When the (001) face of ZrO2 (C2/m) (13.0 Å thick) is calculated with PBEsol, the E_vac − E_VBM is 8.04 eV. We ran rVV10 on Bi2CN17 (P1) (dopants close together) (remark: doubtful: the cell isn't fully relaxed) and found that its total magnetization of the cell is 2 μB, its maximum local spin moment is 0.437 μB and its pairwise interaction energy ΔE_int (positive = repulsive) is -1.609 eV. When a neutral niobium interstitial in Nb2ZrSnS8 (P2/m) (supercell size: 24 atoms, reference: pure elements) is calculated with optB88-vdW (remark: doubtful: it includes the strain energy of another functional's geometry), the formation enthalpy is -1.39 eV. When the (10-10) face of Zr6SiSb2 (P-62m) (13.0 Å thick) is calculated with HSE06, the E_vac − EF is 3.76 eV. We ran HSE06+D3(BJ) on Nb5Se2 (I4/mmm) (remark: doubtful: it includes the strain energy of another functional's geometry) and found that its formation energy is -0.53 eV/atom. When a lead atom occupying an indium lattice site (site 2 of 3) in Al5In3P6As2 (Pm) (1 in every 6 substituted) is calculated with r2SCAN, the unit-cell edge length a is 7.027 Å, the unit cell dimension b is 4.027 Å, the c lattice constant is 13.32 Å, the mean dopant–neighbour distance over the 4 closest atoms is 2.682 Å and the relative change in mean atomic volume is 1.119 %. We ran r2SCAN on the (001) face of TiO2 (Pnma) (13.6 Å thick) and found that its γ_surf is 0.86 J/m^2. In the lab, TiO2 (rutile, P42/mnm) shows a mean surface energy of 2.2 J/m² (anhydrous surface). When a strontium atom occupying an yttrium lattice site in YB2C2 (I4/mcm) (1 in every 8 substituted) is calculated with MACE-MPA-0 (machine-learned potential), the energy of substitution is 1.27 eV. We ran r2SCAN on the (100) surface of SrRhGa3 (I4mm) (6.5 Å film) and found that its DOS within ~0.2 eV of EF is 0.637 states/eV per atom. When Sc2YGdO6 (Pmn21) is calculated with PBEsol, the volumetric mass density is 5.893 g cm⁻³, the average nearest-neighbor distance ⟨dNN⟩ is 2.110 Å, the unit-cell edge length a is 7.884 Å, the unit cell dimension b is 5.700 Å, the c lattice constant is 5.418 Å and the avg. distance from Gd to its 8 NNs is 2.494 Å. When a silicon atom occupying an arsenic lattice site in Ba2CdAsBi (Cmc21) (1 in every 6 substituted) is calculated with r2SCAN, the energy of substitution is 2.38 eV. We ran PBEsol on Ge2Si3C2 (Cm) and found that its DOS within ~0.4 eV of EF is 0.184 states/eV per atom. When a neutral Sb-on-Ni antisite in CaNiSb2 (P4/nmm) (32-atom cell) is calculated with HSE06, the DOS within ~0.4 eV of EF is 0.373 states/eV per atom. We ran LDA on Ge7C (P-43m) and found that its B0 is 89 GPa. We ran HSE06 on neutral copper in an interstitial position in CdRb2Cl2Br2 (I4/mmm) (supercell size: 35 atoms, reference: pure elements) (remark: doubtful: it includes the strain energy of another functional's geometry) and found that its formation enthalpy is 2.05 eV. We ran HSE06 on the (11-20) face of Zn2MgO3 (P-3m1) (7.5 Å thick) and found that its average nearest-neighbor distance ⟨dNN⟩ is 2.041 Å, its height difference between the highest and lowest nuclei in the film is 5.919 Å and its minimum nearest-neighbour distance is 1.987 Å.